Simulation summary

BiSb3Te4Br4 (Cm, #8) by r²SCAN+D3(BJ) → mean interatomic distance between antimony and its 6 nearest neighbouring atoms 3.020 Å, mean interatomic distance between bismuth and its 6 nearest neighbouring atoms 3.030 Å